An O atom (bonded to 1 In, 1 Ga and 1 Zn; 2.77 Å from the defect) at an O vacancy (charge +2; the missing O was bonded to 2 In and 1 Ga; nearest metals Ga at 2.4 Å, In at 2.5 Å, In at 2.5 Å, Ga at 3.0 Å and Zn at 3.1 Å) in amorphous InGaZnO4 was studied in LAK on r2SCAN geometries (remark: such values missed their lab check; a learned potential made the glass), where its nuclear quadrupole coupling constant C_Q of ¹⁷O equals -3.58 MHz.